Simulation summary

gamma-trisilicon tetranitride
functional: GFN1-xTB (tight binding)
total energy with respect to the P31c structure: 30.77 meV/atom

γ-Ge3N4 in Fd-3m
functional: DFT-PBE
total energy with respect to the P31c structure: 106.9 meV/atom

gamma-tritin tetranitride
functional: MACE-MPA-0 (machine-learned potential)
total energy with respect to the P31c structure: -119.8 meV/atom